Compound  Space group  Functional  Modulus of rigidity [GPa]  Modulus of elasticity [GPa]
K2(NO2)(NO3)  P1, #1  DFT-r2SCAN  5  14
LiAgZnSnTe4  I-4, #82  r²SCAN+rVV10  14  37
AcB6  Pm-3m, #221  DFT-PBEsol  151  355
Pt7Sn3  C2/m  DFT-r2SCAN  53  145
Sr10Ca2Al14O32Te  I-4, #82  DFT-r2SCAN  53  133
CuAu3Al2  Pmn2_1, #31  DFT-r2SCAN  37  102
MoGaSi  Fdd2, #43  DFT-r2SCAN  118  293
CsNi25Sn5Te10  P4/m, #83  r²SCAN+rVV10  17  40
YPb2Sn  Cmcm  DFT-r2SCAN  26  66
PbNb2Mo4S12  Pnnm  r²SCAN+rVV10  34  85
Ta2SbO6F3  P-3c1, #165  DFT-r2SCAN  61  120
Ni3HgIn2  P6/mmm  DFT-r2SCAN  48  127